formula	case	method	remark	result
the gas-phase reaction GeMe2(NMe2)2 → GeMe2(NMe2) + NMe2	-	r²SCAN-D4//PBE0-D3(BJ)	not checked against measurements	BDE at 298 K 272.1 kJ/mol
the gas-phase reaction BF3(NH3) → BF3 + NH3	-	PBE0-D3(BJ)	this method missed its lab check	BDE at 298 K 88.7 kJ/mol; reaction entropy ΔSr (298 K, 1 bar) 146 J/(mol K)
gas-phase reaction Si2H6 → SiH3 + SiH3	-	r²SCAN-D4//PBE0-D3(BJ)	-	BDE at 298 K 297.2 kJ/mol
gas-phase reaction HfF4(NMe3) → HfF4 + NMe3	-	ωB97M-V//PBE0-D3(BJ)	not checked against measurements	BDE at 298 K 118.1 kJ/mol; Gibbs free energy of reaction at 298 K and 1 bar 70 kJ/mol; Gibbs free energy of reaction at 500 K and 1 bar 36 kJ/mol; Gibbs free energy of reaction at 700 K and 1 bar 3 kJ/mol
gas-phase reaction MoCp(allyl)(CO)2 → MoCp(CO)2 + allyl	-	CCSD(T)//PBE0-D3(BJ)	not checked against measurements; a ground state's spin is unsure; the program warned about an electronic state	BDE at 298 K 353.7 kJ/mol
gas-phase reaction Mo(C2Me2)(CO)5 → Mo(C2Me2)(CO)4 + CO	C2Me2: 2-butyne	r²SCAN-D4//PBE0-D3(BJ)	this method missed its lab check	BDE at 298 K 105.5 kJ/mol
gas-phase reaction NbCl5(CO) → NbCl5 + CO	-	CCSD(T)//PBE0-D3(BJ)	not checked against measurements	BDE at 298 K 29.6 kJ/mol
gas-phase reaction Ga(nPr)3 → Ga(nPr)2 + nPr	-	CCSD(T)//PBE0-D3(BJ)	not checked against measurements	BDE at 298 K 306.1 kJ/mol
gas-phase reaction SiH3Et → SiH2Et + H	-	r²SCAN-D4//PBE0-D3(BJ)	-	BDE at 298 K 368.7 kJ/mol
gas-phase reaction GeHF3 → GeHF2 + F	-	ωB97M(2)//PBE0-D3(BJ)	-	BDE at 298 K 535.2 kJ/mol
gas-phase reaction Ga(NEtMe) → Ga + NEtMe	-	r²SCAN-D4//PBE0-D3(BJ)	not checked against measurements	BDE at 298 K 290.1 kJ/mol
gas-phase reaction TeH(iPr) → TeH + iPr	-	PBE0-D3(BJ)	spin-orbit coupling is treated only roughly	BDE at 298 K 197.3 kJ/mol; reaction entropy ΔSr (298 K, 1 bar) 156 J/(mol K)